Simulation summary

| Compound | Theory | Remark | Result |
|---|---|---|---|
| orthorhombic GdAlO<sub>3</sub>(100) with a cubic YB<sub>6</sub>(110) overlayer | r²SCAN+rVV10 with HSE06 band edges | this method failed a lab check: a barrier's change between two metals on one substrate; 4f levels left out | Schottky barrier height for electrons 2.75 eV; Schottky barrier height for holes 4.08 eV |
| cubic GaP(110) with a cubic LaZn(110) overlayer | r²SCAN+rVV10 with HSE06 band edges | this method failed a lab check: a barrier's change between two metals on one substrate | Schottky barrier height for electrons 1.07 eV; Schottky barrier height for holes 1.15 eV |
| Sn(100) coating on CaMoO<sub>4</sub>(001) | r²SCAN+rVV10 with HSE06 band edges | - | Schottky barrier height for electrons 0.665 eV |
| single-layer GeSe on a ZrN(100) electrode | r²SCAN+rVV10 with HSE06 band edges | this method failed a lab check: a barrier's change between two contacts, against spectra | Schottky barrier height for electrons 0.199 eV; Schottky barrier height for holes 1.67 eV |